First-principles data

With r2SCAN on HSE06 geometries, we obtain for a Si_Al-H_i pair in alpha-Al2O3 (R-3c) (charge +1, spin 1/2, about C1 symmetry, nucleus: O with 4 Al at 1.84 to 1.98 Å and 1 H at 2.03 Å, 2.03 Å from the atom with the most spin) (remark: this charge is never the stable one) a ¹⁷O C_Q of 2.16 MHz and a spin density integrated over the atom's Voronoi cell of 0.050 electrons.
With HSE06 on r2SCAN geometries, we obtain for an O atom (bonded to 1 In and 3 Zn; 2.91 Å from the defect) at interstitial H (charge +1; as a hydroxyl; nearest metals Zn at 2.2 Å, In at 2.5 Å, In at 2.5 Å, Zn at 2.7 Å and In at 2.8 Å) in amorphous indium zinc oxide with an atomic In:Zn ratio of 5:1 (remark: such values missed their lab check; a learned potential made the glass) a ¹⁷O NMR quadrupolar coupling parameter C_Q of -2.73 MHz.
With ωB97M-V/SMD//B3LYP-D4, we obtain for the aqueous cleavage of the Ge-Si bond of Ge(OSiH3)(SiH3)2-SiH3 (a cluster model of SiGe under its native oxide) by HF (with 3 extra water molecules treated explicitly, 1 mol L⁻¹ etchant, direct pathway involving no adduct) (remark: this method missed its lab check; the change with temperature is unreliable; ωB97M-V's barriers for Ge and SiGe are far above those from measured etch rates) an effective activation Gibbs energy at 80 °C (maximum rise above the lowest preceding minimum, reactants included) of 162.9 kJ/mol and a log₁₀(k_TST/s⁻¹) per bond (80 °C, [etchant] = 1 M) of -11.2.
With PBEsol on r2SCAN+rVV10 geometries, we obtain for a shorted capacitor of polar (Pca21) Hf0.5Zr0.5O2 (001) between N-ended WN(0001) electrodes (8 cation planes thick, ordered alloy, NiAs-type WN strained to fit the film, abrupt single-domain model, polarization counted from cubic fluorite) (remark: not checked against measurements; the electrode is strained by up to 7.2%; the relaxation didn't fully converge; an electrode reconstructed) an E_z in the film (+z along the out-of-plane polarization) of 7.8 MV/cm.